compound & system & theory & highest occupied level of the slab (relative to vacuum) [eV] & lowest unoccupied level of the slab (relative to vacuum) [eV] \\
\hline
α-cristobalite SiO2(101) with an initial single-silanol density of 4.9 nm⁻², following HF adsorption at 1.2 nm⁻² & 1.63 nm² cell & HSE06//r²SCAN+rVV10 & -9.12 & -1.58 \\